DFT-HSE06 run on Sr3Ga2As4 (C2/c) finished: computed band gap = 1.35 eV